With r2SCAN, we obtain for InHfRuO6 [P42nm, No. 102] an effective mass of conduction electrons within the a–b plane of 1.9 m₀ and an effective mass of electrons along the crystallographic c axis of 1.3 m₀.

With r²SCAN+rVV10, we obtain for PaBrCl3 [C2/m] an effective mass of electrons along the crystallographic c axis of 11 m₀, a b-axis electron effective mass of 11 m₀ and an electron effective mass perpendicular to the bc plane of 32 m₀.

Calculations on RbCrP2Se4S3 [C2, No. 5] with r²SCAN+rVV10 yield a b-axis electron effective mass of 2.0 m₀, an electron m* at 15° relative to [101] of 14 m₀ and an electron m* at 2° relative to [10−1] of 25 m₀.

Calculations on HgSH [P21/c, No. 14] with r²SCAN+rVV10 yield an electron m* at 3° relative to [10−1] of 0.21 m₀, a b-axis electron effective mass of 0.98 m₀ and an electron m* at 4° relative to [101] of 6.2 m₀.

With r2SCAN, we obtain for Pr5C2Cl9 [P-1, No. 2] an electron effective mass in a direction tilted 18 degrees from the c axis of 0.62 m₀, an electron effective mass m_e* (24° off the b-axis) of 1.6 m₀ and a m_e* at 4° from the (100) plane normal of 8.7 m₀.

With r2SCAN, we obtain for Cu4O(SeO3)3 [P-1] an electron effective mass in a direction tilted 4 degrees from the a axis of 4.3 m₀ and an electron m* at 13° relative to [1−1−1] of 14 m₀.

With r2SCAN, we obtain for BaMgB2O5 [P21/c, No. 14] an electron effective mass at 15° from the normal to the ab plane of 0.47 m₀, an electron effective mass in a direction tilted 15 degrees from the a axis of 0.49 m₀ and a b-axis electron effective mass of 0.71 m₀.

Calculations on Ba2Ag2CuMgF14 [C2/c, No. 15] with r2SCAN yield a b-axis electron effective mass of 30 m₀.